Formula; Symmetry; Method; min. optical phonon freq. at Γ (imag. as negative) [cm^-1]
RhHfSi2; Pmn2_1; PET-OMat-S (machine-learned potential); 92.45